HfZrIr2Sb2 in P-42m was studied in LAK (remark: doubtful: it includes the strain energy of another functional's geometry), where its energy of mixing from HfIrSb and ZrIrSb in the P-42m structure equals -7.405 meV/atom.